DFT results

compound & space group & case & functional & remark & γ$_{surf}$ [J m⁻²] & experiment \\
\hline
RuGdO$_4$ & P2$_1$/c, no. 14 & (001) face, d$_{slab}$ = 10.8 Å & DFT-PBEsol & not the ground state; doubtful & 1.01 & - \\
GaCd$_2$CuS$_4$ & Cm, no. 8 & (010) face, d$_{slab}$ = 5.8 Å & SevenNet-0 (machine-learned potential) & - & 0.28 & - \\
Al$_2$MnCr & P4mm, no. 99 & (110) face, d$_{slab}$ = 10.2 Å & vdW-DF2 & doubtful: it includes the strain energy of another functional's geometry & 1.42 & - \\
CdTe & P4$_2$/mnm, no. 136 & (100) face, d$_{slab}$ = 11.9 Å & PET-MAD-S 1.6 (machine-learned potential) & - & 0.17 & - \\
Cd$_2$OSe & I$\bar{4}$2d, no. 122 & (110) face, d$_{slab}$ = 3.9 Å & DFT-HSE06 & - & 0.31 & - \\
Al$_4$RhLa$_2$Ge$_2$ & I4/mmm, no. 139 & (100) face, d$_{slab}$ = 4.3 Å & N12 & doubtful: it includes the strain energy of another functional's geometry & 1.38 & - \\
Pd8Sn & I4/mmm & (110) surface, 11.7 Å film & DFT-r2SCAN & - & 1.67 & - \\
SrBaSi & F$\bar{4}$3m, no. 216 & (110) face, d$_{slab}$ = 13.6 Å & DFT-PBEsol & - & 0.54 & - \\
orthorhombic perovskite CrCaO$_3$ & - & (001) face, d$_{slab}$ = 7.8 Å & vdW-DF-C09 & not the ground state; doubtful: it includes the strain energy of another functional's geometry & 1.44 & - \\
MnAlSi & I4mm & (110) surface, 4.2 Å film & DFT-PBEsol & - & 1.87 & - \\
In$_2$NAs & Pmc2$_1$, no. 26 & (110) face, d$_{slab}$ = 13.5 Å & CHGNet 0.3.0 (machine-learned potential) & - & 0.19 & - \\
SrY2S3 & P-3m1 & (11-20) surface, 5.9 Å film & r2SCAN+SOC & doubtful: it includes the strain energy of another functional's geometry & 1.07 & - \\
AlGa$_2$Fe$_6$ & C2/m, no. 12 & (100) face, d$_{slab}$ = 7.9 Å & r2SCAN+rVV10 & doubtful: it includes the strain energy of another functional's geometry & 2.14 & - \\
Mo$_3$W$_2$Nb$_2$ & C2/m, no. 12 & (100) face, d$_{slab}$ = 9.9 Å & DFT-PBEsol & - & 3.40 & - \\
(100)-oriented tetragonal AuBr₃Cs perovskite surface & - & 11.5 Å slab & WC & doubtful: it includes the strain energy of another functional's geometry & 0.16 & - \\
IrRuTaMg & F$\bar{4}$3m, no. 216 & (110) face, d$_{slab}$ = 11.0 Å & PET-OMAD-S (machine-learned potential) & - & 2.35 & - \\
hcp Sn & P63/mmc & (11-20) surface, 8.4 Å film & vdW-DF2 & doubtful: it includes the strain energy of another functional's geometry & 0.28 & Sn (I41/amd): mean surface energy = 0.685 J/m² (in Sn vapour, wire stretching) \\
Sn$_2$Sc$_6$O & Fm$\bar{3}$m, no. 225 & (111) face, d$_{slab}$ = 10.2 Å & MACE-MPA-0 (machine-learned potential) & - & 1.10 & - \\
Bi$_2$BaLi$_4$ & R$\bar{3}$m, no. 166 & (10$\bar{1}$1) face, d$_{slab}$ = 12.4 Å & SCAN+rVV10 & doubtful: it includes the strain energy of another functional's geometry & 0.52 & - \\
GaRhRuTa & I$\bar{4}$m2, no. 119 & (100) face, d$_{slab}$ = 10.3 Å & AM05 & doubtful: it includes the strain energy of another functional's geometry & 2.76 & - \\
CrTi$_5$ & Cmmm, no. 65 & (100) face, d$_{slab}$ = 8.9 Å & DFT-PBEsol & - & 2.02 & - \\
Ir$_3$Nb & P6$_3$/mmc, no. 194 & (10$\bar{1}$0) face, d$_{slab}$ = 9.6 Å & DFT (LDA) & doubtful: it includes the strain energy of another functional's geometry & 3.36 & - \\
NiGe$_2$ & Fm$\bar{3}$m, no. 225 & (311) face, d$_{slab}$ = 8.5 Å & DFT-r2SCAN & - & 1.00 & - \\
Al$_3$Cu$_3$Ir$_2$ & P3m1, no. 156 & (11$\bar{2}$0) face, d$_{slab}$ = 10.4 Å & DFT-PBEsol & - & 1.75 & - \\
SnAuPt$_4$ & P2$_1$/m, no. 11 & (001) face, d$_{slab}$ = 20.8 Å & r2SCAN+SOC & doubtful: it includes the strain energy of another functional's geometry & 1.09 & - \\
K$_5$RbAs$_2$ & P3m1, no. 156 & (11$\bar{2}$0) face, d$_{slab}$ = 8.7 Å & DFT (LDA) & doubtful: it includes the strain energy of another functional's geometry & 0.30 & - \\
NiMg$_2$Si & P6$_3$/mmc, no. 194 & (10$\bar{1}$0) face, d$_{slab}$ = 3.5 Å & r2SCAN+rVV10 & doubtful: it includes the strain energy of another functional's geometry & 1.37 & - \\
L-Mg$_2$NF & - & (110) face, d$_{slab}$ = 7.4 Å & SevenNet-l3i5 (machine-learned potential) & - & 1.90 & - \\
BiBaLi & P6$_3$/mmc, no. 194 & (11$\bar{2}$0) face, d$_{slab}$ = 12.4 Å & mBEEF & doubtful: it includes the strain energy of another functional's geometry & 0.63 & - \\
AuPdCs$_2$O$_4$ & Amm2, no. 38 & (010) face, d$_{slab}$ = 7.8 Å & r2SCAN+D3(BJ) & - & 0.27 & - \\
Ir$_2$SrAs$_2$ & I4/mmm, no. 139 & (100) face, d$_{slab}$ = 8.1 Å & r2SCAN+SOC & doubtful: it includes the strain energy of another functional's geometry & 0.89 & - \\
CuAg$_9$ & P4/m, no. 83 & (110) face, d$_{slab}$ = 4.5 Å & DFT (LDA) & doubtful: it includes the strain energy of another functional's geometry & 1.61 & - \\